rhombohedral BaNiSn2 (R-3m), lattice parameters set to BaPdSn2 values / PBEsol / lowest Γ-point phonon frequency excluding acoustic modes (imaginary reported as negative): 80.59 cm⁻¹ / phonon-limited basal-plane resistivity at 300 K: 20.73 uOhm cm / phonon-limited resistivity along the c axis at 300 K: 43.38 uOhm cm / electron-phonon coupling parameter: 0.279 / electronic mean free path at T = 300 K: 9.317 nm
Cd3HgTe4 (Pmm2) / PET-MAD-S 1.6 (machine-learned potential) / lowest Γ-point phonon frequency excluding acoustic modes (imaginary reported as negative): 13.44 cm⁻¹
Y6BiO12 (R-3), -1.6% uniaxial strain along [0001] / r2SCAN / a-axis lattice constant: 9.953 Å / c lattice constant: 9.192 Å / density ρ: 5.903 g/cm3 / mean distance to the closest neighbouring atom: 2.176 Å / shortest bond length from Bi to its first coordination sphere: 2.102 Å / longest center-to-vertex distance in the Bi coordination polyhedron: 2.102 Å
monoclinic CoWMo6 (C2/m) / LDA (remark: not the ground state) / net spin moment: 0.18 μB/atom
orthorhombic ordered Ta0.5Nb0.5As0.5P0.5 (Imm2) / PET-OMat-S (machine-learned potential) / shear modulus (VRH average): 100.1 GPa / polycrystalline Young's modulus (Hill): 253.8 GPa / ν_VRH: 0.267 / aggregate compressional wave velocity VP: 5.804 km s⁻¹ / aggregate shear-wave velocity VS: 3.273 km s⁻¹ / θD^el: 422.7 K
Sr2GaO4 (I4/mmm) / r2SCAN (remark: doubtful: the average over energy may be far from the value at the Fermi level itself, and can even change the other way) / average DOS within approximately ±0.2 eV of the Fermi level: 1.344 states/eV per atom
cubic cesium silver bismuth bromide (Fm-3m), biaxially strained by +1% in the (001) plane / PBEsol / theoretical electronic band gap: 1.04 eV; vs experiment: unstrained Cs2AgBiBr6 (double perovskite, Fm-3m): band gap = 1.95 eV (single crystal, indirect)
monoclinic Ba2LaTaO6 (C2/m) / r2SCAN+D3(BJ) / mean high-frequency relative permittivity: 4.319 / static refractive index n(0) averaged over directions: 2.078
cubic Mg2TiSe4 (Fd-3m), at a pressure of 1.5 GPa / PET-OMAD-S (machine-learned potential) / average volume per atom: 22.6 Å³ per atom
tetragonal Ta4WRu3 (I4/mmm) / SCAN / formation enthalpy: -0.37 eV per atom
RuRh (P4/nmm) / HSE06 / average DOS within approximately ±0.2 eV of the Fermi level: 0.818 states/eV per atom / average band velocity magnitude at EF: 7.043 10⁵ m/s
monoclinic RhPt5 (C2/m), +1.2% [100] uniaxial strain / optPBE-vdW / average DOS within approximately ±0.2 eV of the Fermi level: 2.001 states/eV per atom / strain energy: 1.091 meV atom⁻¹ / σ (uniaxial, tension positive): 1.877 GPa
hexagonal VIrGa (P-62m) / BEEF-vdW / average volume per atom: 14.3 Å³ per atom
GeSeSO8 (Cm) / r2SCAN+rVV10 / mixing enthalpy with respect to C2/m GeS2O8 and C2/m GeSe2O8: 2.589 meV atom⁻¹
Rb3NaAuICl2 (Pm), +2.25% shear strain between [100] and [010] / PBEsol / lowest Γ-point phonon frequency excluding acoustic modes (imaginary reported as negative): 27.43 cm⁻¹
orthorhombic ordered Hf0.5Zr0.5TiNbN3 (Amm2) / SevenNet-l3i5 (machine-learned potential) / B0: 270 GPa